| Formula | Symmetry | System | Theory | Remark | Result | measured |
|---|---|---|---|---|---|---|
| ordered SbSeI$_{0.75}$Cl$_{0.25}$ | Cm, monoclinic | - | r2SCAN+D3(BJ) | - | ΔH$_f$ -0.5 eV/atom | - |
| Rb$_2$H$_2$Te | C2/c, monoclinic | - | r2SCAN+D3(BJ)-ATM | - | ΔH$_f$ -0.7 eV/atom | - |
| HfCu3Se2S2 | Cmm2 | - | hybrid DFT (HSE06) | doubtful: it relaxed to a cell whose proportions differ from the given one's by over 8% | mean atomic volume 23 A^3/atom | - |
| PtPdAgIn | Pmmm, orthorhombic | - | hybrid DFT (HSE06) | - | mean atomic volume 17 A^3/atom | - |
| W3Rh5 | Amm2 | - | HISS+SOC | - | mean atomic volume 14 A^3/atom | - |
| KGaSi | P$\bar{6}$m2, hexagonal | - | DFT-PBEsol | - | K$_0$ 35 GPa | - |
| Y2MnV3Al4C2 | Fmmm | - | DFT-PBEsol | not the ground state | D(E) averaged from about 0.4 eV below to about 0.4 eV above E$_F$ 0.648 states/eV per atom; spin polarisation near the Fermi level 0.18 %; G$_H$ 76.63 GPa; Young's modulus (Voigt–Reuss–Hill average) 192.9 GPa; highest spin magnetic moment among all atomic sites 1.386 μ_B; VRH Poisson's ratio 0.259 | - |
| HfIn$_2$Ga | I$\bar{4}$m2, tetragonal | - | HISS | - | elastic Debye temperature θ$_D$ 286.5 K | - |
| chloromagnesite (MgCl$_2$) | - | - | HSE06+D3 | - | calculated band gap 7.1 eV | band gap 9.2 eV |
| Hf2As3S | P4mm | - | hybrid DFT (HSE06) | doubtful: it includes the strain energy of another functional's geometry | ΔH$_f$ -1.0 eV/atom | - |
| K$_2$MgC$_2$O$_6$ | R$\bar{3}$m, rhombohedral | - | WC | doubtful: it includes the strain energy of another functional's geometry | ΔH$_f$ -2.0 eV/atom | - |
| Ag$_4$Al | C2/m, monoclinic | - | DFT (r2SCAN) | - | mean bond length between the Al site and its 12 nearest neighbours 2.867 Å | - |
| W$_2$IrNi | P4/mmm, tetragonal | - | PET-OMat-S (machine-learned potential) | - | ΔH$_f$ -0.1 eV/atom | - |
| BaSrZn$_2$SiAl | P3m1, trigonal | - | PET-MAD-S 1.6 (machine-learned potential) | - | K$_0$ 43 GPa | - |
| CaSnSeO$_6$ | P312, trigonal | - | DFT-PBEsol | - | lowest Γ-point phonon frequency excluding acoustic modes (imaginary reported as negative) 124.6 cm⁻¹; ⟨ε$_∞$⟩ 3.754; orientationally averaged refractive index in the long-wavelength limit 1.938; refractive index difference n$_e$ − n$_o$ -0.206 | - |
| MgMnAu$_3$Sn | R3m, rhombohedral | - | DFT-PBEsol | not the ground state | ΔH$_f$ -0.1 eV/atom | - |
| Nb2TiAlC2 | P63mc | - | N12 | - | mean atomic volume 13 A^3/atom | - |
| CaNiAuSi$_2$ | I$\bar{4}$m2, tetragonal | - | MS2 | doubtful: it includes the strain energy of another functional's geometry | ΔH$_f$ -0.4 eV/atom | - |
| Cr2S3Se | P3m1 | at 8 GPa | r2SCAN+D3(BJ) | - | volumetric strain -11.67 % | - |
| Zr2AuAg | I4/mmm | - | HSE12 | - | calculated band gap 0.0 eV | - |
| CuGa$_3$P$_2$Te$_2$ | P$\bar{4}$m2, tetragonal | - | WC | - | ΔH$_f$ -0.2 eV/atom | - |
| Mg2Zn3Se5 | I-4m2 | - | DFT-PBEsol | - | electron effective mass 0.13 m_e | - |
| Cs$_3$Ag$_3$P$_2$ | R$\bar{3}$m, rhombohedral | - | DFT-PBEsol | - | calculated band gap 1.4 eV | - |
| Nb$_2$Pt | I4/mcm, tetragonal | (001) biaxial strain, ε = +1.6% | hybrid DFT (HSE06) | - | D(E) averaged from about 0.2 eV below to about 0.2 eV above E$_F$ 0.660 states/eV per atom; strain energy 12.96 meV/atom; average in-plane stress (tensile positive) 7.258 GPa | - |
| CsKHgF6 | P3m1 | on the lattice of CsRbHgF6 | DFT (r2SCAN) | doubtful: two programs disagree under PBEsol | average nearest-neighbor distance ⟨d$_{NN}$⟩ 2.277 Å | - |
| ordered NaLiS$_{0.5}$Se$_{0.5}$ | P4mm, tetragonal | - | DFT (LDA) | doubtful: it includes the strain energy of another functional's geometry | ΔH$_f$ -1.3 eV/atom | - |
| MnAlSn | Pnma | +1.6% biaxial strain in the (001) plane | hybrid DFT (HSE06) | - | lowest Γ-point phonon frequency excluding acoustic modes (imaginary reported as negative) 92.01 cm⁻¹ | - |
| Rb2AgRhH6 | P-3m1 | - | PET-OMAD-S (machine-learned potential) | - | mean atomic volume 16 A^3/atom | - |
| Ba$_2$SrCu$_3$O$_6$ | C2/m, monoclinic | (100) biaxial strain, ε = +1.6% | hybrid DFT (HSE06) | - | D(E) averaged from about 0.4 eV below to about 0.4 eV above E$_F$ 0.152 states/eV per atom; strain energy 5.082 meV/atom; average in-plane stress (tensile positive) 3.442 GPa | - |
| SrAg$_2$Se$_2$ | R$\bar{3}$m, rhombohedral | - | hybrid DFT (HSE06) | - | calculated lowest direct band-gap energy E$_{dir}$ 0.914 eV; E − E(P$\bar{3}$m1) 89.56 meV/atom | - |
| KGeO$_6$I | P312, trigonal | ε_[1$\bar{1}$00] = -1.2%, uniaxial | DFT-PBEsol | - | lowest Γ-point phonon frequency excluding acoustic modes (imaginary reported as negative) 102.5 cm⁻¹; ⟨ε$_∞$⟩ 3.128; orientationally averaged refractive index in the long-wavelength limit 1.769 | - |
| Mo$_4$Sn$_3$PbO$_{16}$ | R3, rhombohedral | - | DFT (r2SCAN) | - | ΔH$_f$ -1.9 eV/atom | - |